Ac₂InTe [Fm-3m] by r2SCAN meta-GGA => energy of formation -0.9 eV per atom
GaSiO₃ [C2/c] by r²SCAN+rVV10 => energy of formation -2.4 eV per atom